Calculated properties

r²SCAN+rVV10//rev-vdW-DF2 predicts that AlH(CH3)2* → Al(CH3)2* + H* on the Al-terminated Ni2Al3(10-11) surface (remark: the same calculation in rev-vdW-DF2 missed its lab check) has an energy barrier for the surface reaction from the adsorbed initial state of 0.51 eV and a TS energy vs. gas-phase reactant of -1.43 eV.
RPBE//rev-vdW-DF2 gives the reaction CH3OH* → CH3* + OH* on Mo(110) precovered with 8.0 O per nm² (1.12 nm² cell) an energy barrier for the surface reaction from the adsorbed initial state of 1.18 eV, a transition-state energy relative to the separately adsorbed products of 2.05 eV and an ETS(covered) − ETS(clean), both relative to the gas phase of -0.01 eV.
optB88-vdW//rev-vdW-DF2 predicts that the reaction AlI3* → AlI2* + I* on Al-terminated γ-TiAl(110) precovered with 8.8 Cl per nm² (1.37 nm² cell) (remark: the same calculation in rev-vdW-DF2 missed its lab check on clean surfaces' barriers; the surface itself rearranges; the layer rearranges into a higher form than its reference, and a lower one may exist; the layer has a lower arrangement that the search missed; the search may have missed a lower arrangement of the layer; may include a further rebuilding of the surface; the layer is metastable) has an energy barrier for the surface reaction from the adsorbed initial state of 0.58 eV.
RPBE//rev-vdW-DF2 predicts that the reaction Ru(PhEt)(chd)* → Ru(chd)* + PhEt* on Ru(10-15) precovered with 5.9 O per nm² (1.69 nm² cell, PhEt: ethylbenzene, chd: 1,3-cyclohexadiene) (remark: a bond is so stretched that an adsorbate may be little more than its pieces; the layer rearranges into a higher form than its reference, and a lower one may exist; the search may have missed a lower arrangement of the layer; the reactant is unbound in this method, so this means little; the top lies below the separated reactants or products) has an energy barrier for the surface reaction from the adsorbed initial state of -0.34 eV.
r²SCAN+rVV10//rev-vdW-DF2 predicts that the reaction Co(iPr-dad)2* → Co(iPr-dad)* + iPr-dad* on Co/Si-terminated CoSi2(110) (iPr-dad: 1,4-diisopropyl-1,4-diazabutadiene) (remark: the same calculation in rev-vdW-DF2 missed its lab check) has an energy barrier for the surface reaction from the adsorbed initial state of 0.04 eV and a TS energy vs. gas-phase reactant of -1.70 eV.
optB88-vdW//rev-vdW-DF2 gives the reaction iPr-amd* → CH3CH(CH3)NCCH3* + CH3CH(CH3)N* on Al/Cu-terminated η2-CuAl(001) (axes b < c < a) (iPr-amd: N,N'-diisopropylacetamidinate) (remark: the same calculation in rev-vdW-DF2 missed its lab check) an energy barrier for the surface reaction from the adsorbed initial state of 1.08 eV.
optB88-vdW//rev-vdW-DF2 predicts that the reaction Rh(C2H4)2(acac)* → Rh(CH3C(O)CHC(CH2)O)(C2H4)2* + H* on Rh(211) precovered with 5.6 Al per nm² (1.78 nm² cell, acac: acetylacetonate) (remark: the same calculation in rev-vdW-DF2 missed its lab check on clean surfaces' barriers; it may split as it lands) has an energy barrier for the surface reaction from the adsorbed initial state of 0.65 eV.
r²SCAN+rVV10//rev-vdW-DF2 predicts that surface AlH(CH3)2 splitting into AlH(CH3) and CH3, all adsorbed, on Al/Ni-terminated NiAl(110) precovered with 7.5 CH3 per nm² (0.94 nm² cell) (remark: the same calculation in rev-vdW-DF2 missed its lab check on clean surfaces' barriers; the layer rearranges into a lower form than its reference; an adsorbed state may be short-lived; the barrier may be far too high, as the path may not begin at the reactant's lowest pose; counts from the reactant's rearranged layer; the top may be too high, as its layer is in a higher form than the reactant's) has an energy barrier for the surface reaction from the adsorbed initial state of 0.77 eV.
r²SCAN+rVV10//rev-vdW-DF2 gives the reaction AlH(dmap)* → AlH* + dmap* on Al/Cu-terminated θ-CuAl2(101) (dmap: 1-dimethylamino-2-propoxide) (remark: the same calculation in rev-vdW-DF2 missed its lab check; the surface itself rearranges; DFT didn't follow the whole path) an energy barrier for the surface reaction from the adsorbed initial state of 1.33 eV.
optB88-vdW//rev-vdW-DF2 predicts that the reaction Ni(CH2CHCH2)(Cp)* → Ni(CH2CHCH2)* + (Cp)* on Ni/Si-terminated NiSi(111) precovered with 4.3 I per nm² (1.16 nm² cell) (remark: the same calculation in rev-vdW-DF2 missed its lab check on clean surfaces' barriers; the layer rearranges into a higher form than its reference, and a lower one may exist; DFT didn't follow the whole path) has an energy barrier for the surface reaction from the adsorbed initial state of 0.65 eV.
optB88-vdW//rev-vdW-DF2 predicts that the decomposition of CH3CH* into CH3C* and H* over Si/Ti-terminated TiSi2(131) in the C54 phase (lattice constants ordered a < b < c) (remark: the same calculation in rev-vdW-DF2 missed its lab check) has an energy barrier for the surface reaction from the adsorbed initial state of 0.83 eV.
rev-vdW-DF2 predicts that the reaction TaCp(NH)(CO)2* → TaCp(CO)2* + NH* on N-terminated ε-TaN(10-11) (remark: this method missed its lab check; the barrier may be far too high, as the path may not begin at the reactant's lowest pose; only an estimate, as no saddle converged) has an energy barrier for the surface reaction from the adsorbed initial state of 0.69 eV.
rev-vdW-DF2 gives the formation of AlI2* and I* from AlI3* on the Al/Ir-terminated IrAl(110) slab with Al preadsorbed at an areal density of 3.9 nm⁻² (1.02 nm² cell) (remark: this method missed its lab check on clean surfaces' barriers; it may split as it lands) an energy barrier for the surface reaction from the adsorbed initial state of 0.06 eV.
RPBE//rev-vdW-DF2 predicts that the loss of one O atom from adsorbed CHC(O)CHCC to the Al/Ru-terminated RuAl(110) surface, leaving CHCCHCC* and O* has an energy barrier for the surface reaction from the adsorbed initial state of 0.70 eV.
r²SCAN+rVV10//rev-vdW-DF2 predicts that the reaction Al(CH3CH(CH2)CH3)(N(CH3)2)* → Al(CH3CH(CH2)CH3)* + N(CH3)2* on Al-terminated D023-ZrAl3(110) (remark: the same calculation in rev-vdW-DF2 missed its lab check) has an energy barrier for the surface reaction from the adsorbed initial state of 0.79 eV.
RPBE//rev-vdW-DF2 predicts that the reaction Ni(CH2CHCH2)2* → Ni(CH2CHCH2)(CH2CHCH)* + H* on Si-terminated NiSi2(111) precovered with 7.8 H per nm² (1.15 nm² cell) (remark: the layer rearranges into a higher form than its reference, and a lower one may exist; the barrier may be too high, as the path starts above the reactants' lowest state) has an energy barrier for the surface reaction from the adsorbed initial state of 1.85 eV.